First-principles data

crystal	space group	case	theory	result
ZrTi2PdO	No. 140	-	HISS	electronic density of states near the Fermi level (within about 0.4 eV) 0.532 states/eV per atom
URhAl	No. 189	substitutional Ru on the Rh site (next to 6 Al and 3 U), 16.7% Ru substitution	mBEEF	electronic density of states near the Fermi level (within about 0.4 eV) 1.513 states/eV per atom; spin polarisation near the Fermi level 53.75 %; total spin magnetic moment of the cell 12.82 μB; largest single-site spin moment (m_max) 2.082 μB
CsCl-type RhIn	No. 221	substitutional Cd on the In site, 1 out of 16	PBEsol	electronic density of states near the Fermi level (within about 0.4 eV) 0.472 states/eV per atom
La2AsSe	No. 59	-	HSE06	electronic density of states near the Fermi level (within about 0.4 eV) 0.304 states/eV per atom
Sr6N2OF3	C2/m	neutral N interstitial, 36-atom cell	HSE06	electronic density of states near the Fermi level (within about 0.4 eV) 0.000 states/eV per atom
LaYRh2Ge4	No. 12	substitutional Pb on the Ge site (site 2 of 3), 1 out of 16	r2SCAN	electronic density of states near the Fermi level (within about 0.4 eV) 0.392 states/eV per atom
Zr4FeCo	No. 97	-	HSE06	electronic density of states near the Fermi level (within about 0.4 eV) 0.651 states/eV per atom
Mg2CoSn	No. 194	substitutional Sb on the Sn site, 1 out of 8	r2SCAN	electronic density of states near the Fermi level (within about 0.4 eV) 0.539 states/eV per atom